Calculated properties

formula	space group	theory	field gradient Vzz (K) [×10²¹ V/m²]	field gradient's asymmetry (K)	quadrupole coupling size (K) [MHz]	highest NQR line (K) [MHz]	field gradient Vzz (Te) [×10²¹ V/m²]	field gradient's asymmetry (Te)
Cs$_{3}$KO$_{6}$Te$_{2}$	P$\bar{3}$m1, No. 164	r²SCAN+rVV10	-0.97	0.00	1.41	0.705	-37.0	0.00